Computed values

According to PET-OMAD-S (machine-learned potential), Ge9 Si1 (space group R3m, rhombohedral) has a Voigt–Reuss–Hill shear modulus of 40.85 GPa, an E_Hill of 101.8 GPa, a single-crystal elastic constant C11 of 127.3 GPa, a single-crystal elastic constant C12 of 40.21 GPa, a single-crystal elastic constant C13 of 32.54 GPa and a single-crystal elastic constant C33 of 134.9 GPa.
At the MACE-MPA-0 (machine-learned potential) level, hafnium tungsten carbide (Hf₄WC₅) (space group R-3m, rhombohedral) shows a Voigt–Reuss–Hill shear modulus of 203.1 GPa, an E_Hill of 500.6 GPa, a single-crystal elastic constant C11 of 563.9 GPa, a single-crystal elastic constant C12 of 169.7 GPa, a single-crystal elastic constant C13 of 193.2 GPa and a single-crystal elastic constant C33 of 569.0 GPa.
At the rigid-ion Morse (force field) level, BaCaTi2O6 (space group P4mm) (remark: doubtful) shows a Voigt–Reuss–Hill shear modulus of 90.98 GPa, an E_Hill of 231.2 GPa, a single-crystal elastic constant C11 of 247.6 GPa, a single-crystal elastic constant C12 of 137.1 GPa, a single-crystal elastic constant C13 of 125.2 GPa and a single-crystal elastic constant C33 of 243.5 GPa.
At the DFT-PBEsol level, Ge1 Pb2 Se3 (space group P-3m1, trigonal) (remark: doubtful) shows a Voigt–Reuss–Hill shear modulus of 35.13 GPa, an E_Hill of 87.31 GPa, a single-crystal elastic constant C11 of 99.58 GPa, a single-crystal elastic constant C12 of 24.48 GPa, a single-crystal elastic constant C13 of 43.36 GPa and a single-crystal elastic constant C33 of 87.80 GPa.
According to SevenNet-l3i5 (machine-learned potential), indium gallium aluminum selenide (In₂GaAlSe₆) (space group P-6m2, hexagonal) has a Voigt–Reuss–Hill shear modulus of 15.41 GPa, an E_Hill of 42.05 GPa, a single-crystal elastic constant C11 of 77.44 GPa, a single-crystal elastic constant C12 of 60.10 GPa, a single-crystal elastic constant C13 of 33.68 GPa and a single-crystal elastic constant C33 of 66.43 GPa.
At the MACE-MPA-0 (machine-learned potential) level, magnesium cadmium zinc oxide (Mg₂CdZn₂O₅) (space group R3m, rhombohedral) shows a Voigt–Reuss–Hill shear modulus of 36.88 GPa, an E_Hill of 99.36 GPa, a single-crystal elastic constant C11 of 169.3 GPa, a single-crystal elastic constant C12 of 77.62 GPa, a single-crystal elastic constant C13 of 70.13 GPa and a single-crystal elastic constant C33 of 201.2 GPa.
According to MACE-MPA-0+D3(BJ) (machine-learned potential), In3ScO6 (space group R3) has a Voigt–Reuss–Hill shear modulus of 66.20 GPa, an E_Hill of 174.9 GPa, a single-crystal elastic constant C11 of 274.3 GPa, a single-crystal elastic constant C12 of 141.7 GPa, a single-crystal elastic constant C13 of 110.0 GPa and a single-crystal elastic constant C33 of 214.8 GPa.
According to PET-OMAD-S (machine-learned potential), sodium lithium mercury telluride (NaLiHgTe₂) (space group P-4m2, tetragonal) has a Voigt–Reuss–Hill shear modulus of 11.76 GPa, an E_Hill of 31.08 GPa, a single-crystal elastic constant C11 of 47.22 GPa, a single-crystal elastic constant C12 of 15.02 GPa, a single-crystal elastic constant C13 of 22.87 GPa and a single-crystal elastic constant C33 of 45.17 GPa.
At the SevenNet-l3i5 (machine-learned potential) level, the Co-Ni-Sn compound CoNi₃Sn₈ (space group P4/mmm, tetragonal) shows a Voigt–Reuss–Hill shear modulus of 19.95 GPa, an E_Hill of 55.19 GPa, a single-crystal elastic constant C11 of 104.8 GPa, a single-crystal elastic constant C12 of 75.19 GPa, a single-crystal elastic constant C13 of 56.56 GPa and a single-crystal elastic constant C33 of 122.2 GPa.
According to PET-MAD-S 1.6 (machine-learned potential), lithium lead tungsten oxide (Li₂PbWO₆) (space group P4/m, tetragonal) has a Voigt–Reuss–Hill shear modulus of 58.19 GPa, an E_Hill of 152.6 GPa, a single-crystal elastic constant C11 of 192.9 GPa, a single-crystal elastic constant C12 of 113.2 GPa, a single-crystal elastic constant C13 of 56.56 GPa and a single-crystal elastic constant C33 of 399.6 GPa.
At the EAM (force field) level, the Fe-Co-Ni compound Fe₂CoNi (space group P4mm, tetragonal) shows a Voigt–Reuss–Hill shear modulus of 46.06 GPa, an E_Hill of 124.6 GPa, a single-crystal elastic constant C11 of 253.0 GPa, a single-crystal elastic constant C12 of 39.24 GPa, a single-crystal elastic constant C13 of 128.3 GPa and a single-crystal elastic constant C33 of 168.2 GPa.
At the PET-OMAD-S (machine-learned potential) level, tantalum tungsten nitride (TaWN) (space group P3m1, trigonal) shows a Voigt–Reuss–Hill shear modulus of 90.60 GPa, an E_Hill of 247.2 GPa, a single-crystal elastic constant C11 of 410.1 GPa, a single-crystal elastic constant C12 of 207.8 GPa, a single-crystal elastic constant C13 of 269.4 GPa and a single-crystal elastic constant C33 of 438.8 GPa.